crystal & space group & system & method & remark & result \\
\hline
Mg2SnTe4 & I-42m & - & WC & - & lowest ω$_{opt}$(Γ) (< 0 if imaginary) 47.10 cm-1 \\
NiAs-type ZrTe & #194 & - & WC & - & DOS near E$_F$ (about ±0.2 eV) 0.406 states/eV per atom \\
Ca$_3$AsBrCl$_2$ & #123 & same cell size and shape as Ca$_3$PBrCl$_2$ & BEEF-vdW & - & elastic stiffness constant C$_{33}$ 100.1 GPa; elastic stiffness constant C$_{44}$ 19.91 GPa; Hill-averaged Poisson ratio 0.235; longitudinal acoustic velocity (polycrystalline average) 5.079 km s⁻¹; polycrystalline transverse sound velocity 2.988 km s⁻¹; θ$_D$ from elastic constants 324.4 K \\
α-nitrogen (N) & - & +0.75% [001]/[110] shear strain & HSE06+D3(BJ) & - & electron band mass 1.55 m_0 \\
Y$_2$Ni$_3$MnGe$_4$ & #115 & - & WC & - & net magnetization 0.2 μB/atom \\
Nb4Ru5Ag & C2/m & - & LDA & doubtful: it includes the strain energy of another functional's geometry & formation energy -0.1 eV per atom \\
Ag2In2STe3 & C2 & - & HSE06 & - & a-axis lattice constant 13.84 Å; b lattice parameter 6.417 Å; length of lattice vector c 6.340 Å; ρ 5.653 g/cm3; avg. NN distance r$_{NN}$ 2.636 Å; conventional unit-cell parameter β 116.1 degrees \\
Sc$_2$Y$_2$GaN$_5$ & #166 & - & PET-OMat-S (machine-learned potential) & - & formation energy -1.4 eV per atom \\